Computed values

formula	space group	functional	remark	heat of formation [eV/atom]
orthorhombic SnPbCa2O6	Pmm2	PBE	-	-1.86
cubic Ni15Fe8C6	Fm-3m	PBE	-	0.10
BaBiS2F	P4/nmm	PBE+D3(BJ)	-	-1.89
InAlNAs	P3m1	PBEsol	-	-0.16
cubic BiAlNb6	Pm-3	PET-MAD-S 1.6 (machine-learned potential)	-	-0.15
Re2S3Se	Pm	LDA	doubtful: it includes the strain energy of another functional's geometry	-0.46
InGaPAs	P3m1	PBE+D3(BJ)	-	-0.22
tetragonal Ga2FeNiSm	I-4m2	PBEsol	not the ground state	-0.33
tetragonal AlFe2Mn	I4/mmm	PBEsol	doubtful	-0.23
Zr2CN	Fd-3m	PBEsol	-	-1.50
Sc4InN5	R-3m	PBE	doubtful: it includes the strain energy of another functional's geometry	-1.50
orthorhombic ordered Hf0.25Zr0.5Ti0.25O2	Amm2	PBEsol	-	-3.41
orthorhombic ordered Ta0.5Nb0.5C	Pmm2	MACE-MPA-0 (machine-learned potential)	-	-0.23
Sc5Al2N7	C2/m	PBEsol	-	-1.79
trigonal VW3S7Se	P3m1	PBE+rVV10L	doubtful: it includes the strain energy of another functional's geometry	-0.86
Ca2In3As3	P4mm	r2SCAN	-	-0.52